DFT results

r2SCAN+rVV10 run on Cu₂ScTe₄Y [P2/m, #10] finished: bulk over shear modulus = 1.95, longitudinal sound speed = 3.75 km/s, transverse sound speed = 2.07 km/s, mean sound speed = 2.31 km/s, Debye temperature = 230 K, minimum lattice thermal conductivity = 0.49 W/(m K)
r²SCAN run on Cs₂K₂O₆RbRe [C2/m, #12] finished: electron density of states mass = 0.96 m_e, effective density of conduction states at 300 K = 2.4e+19 per cm³, distance to the next conduction band = 0.40 eV, hole mass = 8.8 m_e, hole density of states mass = 19 m_e, effective density of valence states at 300 K = 2e+21 per cm³
r²SCAN run on Al₂Ti₃ [R-3m, #166] finished: mean Bader basin volume (Ti) = 13.6 Å³, mean Bader basin volume (Al) = 20.8 Å³
r2SCAN+rVV10 run on BaSmCl5 [C2/c] finished: hole mass (at 17° from a) = 0.83 m_e, hole mass (at 17° from the normal to the ab plane) = 1.8 m_e, hole mass (along b) = 4.1 m_e
r2SCAN+rVV10 run on As₃La₈PTe₄ [R-3m, #166] finished: colour CIELAB (L*) = 59, colour CIELAB (a*) = -7, colour CIELAB (b*) = -3, colour CIELAB (C*) = 7
r2SCAN+rVV10 run on AuBi2Sb2 [C2/m] finished: states at the Fermi level per eV per atom of its element (Au 5d) = 0.11, states at the Fermi level per eV per atom of its element (Bi 6s) = 0.038, states at the Fermi level per eV per atom of its element (Bi 6p) = 0.50, states at the Fermi level per eV per atom of its element (Sb 5s) = 0.052, states at the Fermi level per eV per atom of its element (Sb 5p) = 0.48
r²SCAN run on Co₂EuP₂ [I4/mmm, #139], Mössbauer hyperfine parameters of 151Eu finished: isomer shift against EuF3 (Eu) = -8.8 mm/s, quadrupole coupling (Eu) = -4.52 mm/s, field gradient Vzz (Eu) = -3.59 ×10²¹ V/m², field gradient's asymmetry (Eu) = 0.00
r²SCAN run on AuInNiSc [F-43m, #216] finished: permittivity at 633 nm (ε1) = -4.6, permittivity at 633 nm (ε2) = 11
r2SCAN+rVV10 run on AuSb₄Te₇ [P-3m1, #164] finished: unscreened plasma energy of free electrons = 1.91 eV, least unscreened plasma energy over polarisations = 1.09 eV, lowest plasmon = 16.47 eV, plasmonic quality −ε1/ε2 at 633 nm = 0.04, sunlight absorbed by an opaque piece = 34 %, daylight through a 10 nm film = 9 %
r2SCAN+rVV10 run on FH₃O [Pnma, #62] finished: bulk over shear modulus = 1.73, longitudinal sound speed = 4.63 km/s, transverse sound speed = 2.64 km/s, mean sound speed = 2.94 km/s, Debye temperature = 452 K, minimum lattice thermal conductivity = 1.5 W/(m K)
r²SCAN run on Pt₆Rh₂V [C2/m, #12] finished: magnetisation = 0.11 T, spin polarisation at Fermi level = -12 %
r2SCAN+rVV10 run on BaO [Pm-3n, #223] finished: distance to the next valence band = 0.89 eV
r²SCAN run on CdNi₄Th [F-43m, #216] finished: formation energy = -0.3 eV per atom
r2SCAN+rVV10 run on Ag₄Br₉Rb₃ [R-3m, #166] finished: permittivity at 633 nm (ε1) = 1.3, permittivity at 633 nm (ε2) = 0.58
r²SCAN run on Ga₄InLa₂Pt₃ [P-4m2, #115] finished: states at the Fermi level per eV per atom of its element (Ga 4p) = 0.45
r2SCAN+rVV10 run on As₄CuH₁₀O₁₆ [P-1, #2] finished: energy above hull = 4 meV/atom, cohesive energy = 3.91 eV/atom, density = 3.39 g/cm³